{"formula": "methylated amorphous SiO2 (a model of SiOCH), with 2.8 Si-CH3 and 1.4 OH per nm²", "case": "reaction C8H18O3P* + H2 → OctPO3H2 + H* at a full inhibitor layer of octylphosphonic acid (bound by OctPO3H2 + OH* → PC8H18O3* + H2O; 0.7 per nm²), 1.45 nm² cell, gas at 10 Pa", "xc": "transition-state theory on rev-vdW-DF2//r2SCAN+rVV10", "remark": "r2SCAN+rVV10 missed its lab check on layers' densities and losses; crowded by its periodic images; one patch of a glass that a learned potential made; the slab may have a lower form", "Arrhenius activation energy for reaction from the adsorbed state (250 °C) [eV]": 1.47, "decadic logarithm of the rate coefficient in s⁻¹ for reaction out of the adsorbed state at 250 °C": -3.4, "log10 of the reverse rate constant in s⁻¹ at 250 °C": 8.6, "log10 of the reactive sticking probability at 250 °C": -16.1}
{"formula": "a-Si3N4 slab terminated by NH2 (4.3 nm⁻²) and NH (4.3 nm⁻²)", "case": "reaction N-H* + Ru(EtCp)2 → N-Ru(EtCp)* + EtCpH (Ru(EtCp)2 = bis(ethylcyclopentadienyl)ruthenium) at a full inhibitor layer of CF3COOH (bound by CF3COOH + NH2* → C2O2F3* + NH3; 3.4 per nm²), less one molecule per cell,, 1.16 nm² periodic slab, gas held at 10 Pa", "xc": "transition-state theory on rev-vdW-DF2//r2SCAN+rVV10", "remark": "not checked against measurements; its edge-sharing tetrahedra may be unusually reactive; one patch of a glass that a learned potential made; the slab has a lower form; with estimated vibrations", "Arrhenius activation energy for reaction from the adsorbed state (250 °C) [eV]": 2.82, "decadic logarithm of the rate coefficient in s⁻¹ for reaction out of the adsorbed state at 250 °C": -14.2, "log10 of the reverse rate constant in s⁻¹ at 250 °C": 7.8, "k_B T² d ln k_des/dT for the gaseous product at 250 °C [eV]": 0.80, "log10[k_des(product) (s⁻¹)] at 250 °C": 10.7, "log10 of the reactive sticking probability at 250 °C": -26.4}